Simulation summary

| formula | symmetry | theory | remark | result |
|---|---|---|---|---|
| orthorhombic Lu₄Ni₁₃B₄ | Cmmm, No. 65 | PBE | - | lattice constant a 11.82 Å; lattice constant b 12.07 Å; lattice constant c 3.838 Å |
| tetragonal CsTlOs₄O₁₂ | I-4m2, No. 119 | SevenNet-0 (machine-learned potential) | doubtful | formation energy -1.1 eV per atom |
| trigonal ordered Cd₀.₅Zn₀.₅S₀.₅Se₀.₅ | P3m1, No. 156 | Stillinger-Weber (force field) | without LO-TO splitting | highest zone-center phonon 425 cm⁻¹ |
| trigonal Sr₃O₂Se | P-3m1, No. 164 | GW (G0W0 from PBE) | - | theoretical smallest direct gap 3.203 eV |